Calculated properties

## PbYb₂ (P6₃/mmc)
r²SCAN results
principal component of the electric field gradient at the lead site: 4.25 ×10²¹ V/m²
asymmetry parameter η of the Pb EFG tensor: 0.00

## Zn₃AgY (Cmcm)
r²SCAN results
cell volume per atom: 18.6 Å³/atom